{"formula": "O4 Sc2 Y1", "sg": "Cmcm", "xc": "r2SCAN", "mass density [g/cm3]": 4.86, "formation energy with respect to competing phases [meV atom⁻¹]": 32, "cohesive energy [eV per atom]": 7.01, "N(E_F) [per eV per atom]": 0.14}
{"formula": "O4 S3 Sc4", "sg": "Amm2", "xc": "r²SCAN+rVV10", "mass density [g/cm3]": 3.67, "formation energy with respect to competing phases [meV atom⁻¹]": 48, "cohesive energy [eV per atom]": 6.43}
{"formula": "Ca6 Mn1 O8", "sg": "Fm-3m", "xc": "r2SCAN", "mass density [g/cm3]": 3.42, "formation energy with respect to competing phases [meV atom⁻¹]": 24, "cohesive energy [eV per atom]": 5.57}
{"formula": "Si2Te", "sg": "Cmcm", "xc": "optB86b-vdW", "mass density [g/cm3]": 3.95, "formation energy with respect to competing phases [meV atom⁻¹]": 45, "N(E_F) [per eV per atom]": 0.16}
{"formula": "Ce1 Ge1 Ir1", "sg": "Pnma", "xc": "r2SCAN", "mass density [g/cm3]": 11.39, "formation energy with respect to competing phases [meV atom⁻¹]": -24, "cohesive energy [eV per atom]": 5.93, "N(E_F) [per eV per atom]": 1.29}
{"formula": "Cu1 Pd2", "sg": "I4/mmm", "xc": "r2SCAN", "mass density [g/cm3]": 11.07, "formation energy with respect to competing phases [meV atom⁻¹]": 0, "cohesive energy [eV per atom]": 4.11, "N(E_F) [per eV per atom]": 0.96}
{"formula": "Ga1 Nd3 O6", "sg": "Cmc21", "xc": "HSE06", "mass density [g/cm3]": 6.67, "formation energy with respect to competing phases [meV atom⁻¹]": -10}
{"formula": "Al4 Ta11", "sg": "P2/m", "xc": "r2SCAN", "mass density [g/cm3]": 13.45, "formation energy with respect to competing phases [meV atom⁻¹]": 24, "cohesive energy [eV per atom]": 6.97, "N(E_F) [per eV per atom]": 0.64}
{"formula": "As7 In32 P24 Ru1", "sg": "P1", "xc": "r²SCAN+rVV10", "mass density [g/cm3]": 5.07, "formation energy with respect to competing phases [meV atom⁻¹]": 69, "cohesive energy [eV per atom]": 3.38}
{"formula": "In1 Mg3 N1", "sg": "Pm-3m", "xc": "r2SCAN", "mass density [g/cm3]": 4.05, "formation energy with respect to competing phases [meV atom⁻¹]": 100, "cohesive energy [eV per atom]": 2.90, "N(E_F) [per eV per atom]": 0.26}
{"formula": "B6 Mo5", "sg": "Cmmm", "xc": "PBEsol", "mass density [g/cm3]": 8.45, "formation energy with respect to competing phases [meV atom⁻¹]": 32, "N(E_F) [per eV per atom]": 0.42}
{"formula": "Al1 As7 F48 In8", "sg": "R-3", "xc": "r2SCAN", "mass density [g/cm3]": 4.19, "formation energy with respect to competing phases [meV atom⁻¹]": 307, "cohesive energy [eV per atom]": 3.63}
{"formula": "Ag1 Cu7", "sg": "Fm-3m", "xc": "r2SCAN", "mass density [g/cm3]": 9.38, "formation energy with respect to competing phases [meV atom⁻¹]": 71, "cohesive energy [eV per atom]": 3.70, "N(E_F) [per eV per atom]": 0.28}
{"formula": "Cu8 Mg1 O16 Sr7", "sg": "I-4m2", "xc": "r²SCAN+U", "mass density [g/cm3]": 5.64, "formation energy with respect to competing phases [meV atom⁻¹]": 63}
{"formula": "Ga4 Mn3", "sg": "C2/m", "xc": "r2SCAN", "mass density [g/cm3]": 6.78, "formation energy with respect to competing phases [meV atom⁻¹]": 65, "cohesive energy [eV per atom]": 3.15, "N(E_F) [per eV per atom]": 0.41}
{"formula": "Na2 O3 V1", "sg": "C2/m", "xc": "r2SCAN", "mass density [g/cm3]": 3.74, "formation energy with respect to competing phases [meV atom⁻¹]": 72, "cohesive energy [eV per atom]": 4.85}